Simulation summary

crystal  symmetry  system  theory  remark  highest optical phonon frequency at Γ [cm-1]
Ba2SrTi3O9  Cm  -  MACE-MPA-0+D3(BJ) (machine-learned potential)  without LO-TO splitting  791
ReSeTe  -  2D form  PBE  without LO-TO splitting  249
ordered Cd0.875Zn0.125Se  P3m1  -  Stillinger-Weber (force field)  without LO-TO splitting  308
PdFe  Pm-3m  -  PBE  not the ground state; without LO-TO splitting  168